Simulation summary

Formula & Space group & Case & Functional & Remark & Formation energy from the elements [eV/atom] & measured \\
\hline
Mg2CdWTe6 & Fm-3m & - & PET-OMAD-S (machine-learned potential) & - & 0.41 & - \\
TiTaGe2 & R-3m & - & PBEsol & - & -0.27 & - \\
MgSiSb2 & R3m & - & PBE+D3(BJ) & - & 0.15 & - \\
YAl3O6 & R3 & - & PBE & doubtful: it includes the strain energy of another functional's geometry & -3.02 & - \\
GaScN2 & P4/mmm & - & SevenNet-l3i5 (machine-learned potential) & - & -0.96 & - \\
GaInO3 & Cm & - & SevenNet-0+D3(BJ) (machine-learned potential) & - & -1.73 & - \\
Hf2SnO6 & P-3m1 & - & PBE & doubtful: it includes the strain energy of another functional's geometry & -2.74 & - \\
Nb2MoGe2Si4 & Cm & - & PET-OMAD-S (machine-learned potential) & - & -0.48 & - \\
Li2CoNiO4 & Imma & started as Imma (form 1) & r2SCAN & doubtful: it includes the strain energy of another functional's geometry & -1.68 & - \\
SnHf3Ge4 & P-43m & - & PBEsol & - & 0.42 & - \\
SrAl2NbO6 & I-42m & - & PBEsol & - & -2.73 & - \\
Al2SnO5 & Cmcm & - & PBE+D3(BJ) & doubtful: it includes the strain energy of another functional's geometry & -2.46 & - \\
Cs2TiCl6 & Fm-3m & - & LAK & doubtful: it includes the strain energy of another functional's geometry & -2.22 & formation enthalpy -1797 kJ/mol \\
KLaZr2O6 & Amm2 & - & SCAN & - & -3.58 & - \\
Pd5NiGeSi2 & Amm2 & - & BLYP & - & -0.43 & - \\
In5AlSb2As4 & Pmm2 & - & LAK & doubtful: it includes the strain energy of another functional's geometry & -0.39 & - \\
PbVGe2 & P3m1 & - & PBE & doubtful & 0.22 & - \\
CaSe2 & I4/mmm & - & LDA & doubtful: it includes the strain energy of another functional's geometry & -1.16 & - \\
SiGe & I-4m2 & - & PBE & - & 0.32 & - \\
Ba2BiNbO6 & Amm2 & - & r2SCAN+rVV10 & - & -2.66 & - \\
In4Ga3As7 & R3m & R3m order with 14% unlike pairs & PBE & - & -0.26 & - \\
Gd2SeTe & R-3m & - & SevenNet-l3i5 (machine-learned potential) & - & -1.64 & - \\
KScIrO4 & I4mm & - & PBEsol & - & -1.68 & - \\
Zn2Au2O5 & P-3m1 & - & SevenNet-0 (machine-learned potential) & doubtful: it includes the strain energy of another functional's geometry & -0.36 & - \\